First-principles data

compound; space group; method; modulus of rigidity [GPa]; E-modulus [GPa]
Hf₃AlC; Cmcm, No. 63; DFT (r2SCAN); 110; 266
Hf4ZrC4; P-1; DFT (r2SCAN); 153; 366